Ni3AuSn2 [No. 191], P6/mmm-ordered, unlike-pair fraction 67%; MACE-MPA-0 (machine-learned potential); cell volume per atom: 17.2 A^3/atom
BaIrCu2 [No. 166]; PET-OMat-S (machine-learned potential); G_Hill: 21.80 GPa; Hill-averaged Young's modulus: 59.03 GPa; second-order elastic constant C11: 158.4 GPa; second-order elastic constant C12: 78.92 GPa; second-order elastic constant C13: 18.07 GPa; second-order elastic constant C33: 99.32 GPa
Pb5Mg2Se2Te5 [R3m], +1% biaxial strain in the (0001) plane; GGA-PBEsol; E_strained − E_unstrained: 1.227 meV per atom; mean biaxial stress (tension positive): 0.664 GPa
W3Se4 [No. 176], using the Nb3Se4 cell parameters; r²SCAN (remark: doubtful: the average over energy may be far from the value at the Fermi level itself, and can even change the other way); electronic DOS in a window of about ±0.4 eV centered on the Fermi energy: 0.596 states/eV per atom
LuSeH [P-6m2]; WC; cell volume per atom: 15.0 A^3/atom
CoPt2Pd [P4/mmm], spins parallel; r²SCAN; net spin moment: 0.80 μ_B/atom
TlRhSe2 [No. 166]; GGA-PBEsol (remark: doubtful); lattice constant c: 20.99 Å
DySnO [No. 129]; PBEsol+U (remark: not the ground state); cell volume per atom: 19.8 A^3/atom
Mn3Fe2Ni [No. 156]; PBEsol+DMFT; largest long-lived d-shell local moment in the paramagnetic state: 3.466 μ_B; instantaneous d-shell moment (maximum over sites): 3.641 μ_B
La4Sc2O [No. 139]; HSE; calculated bandgap: 0.00 eV
La2Au4Zn2AlGa [No. 21]; r²SCAN; cell volume per atom: 21.0 A^3/atom
K3Ag3SbAs [R3m], at 3 GPa; GW (G₀W₀@HSE06); calculated bandgap: 1.70 eV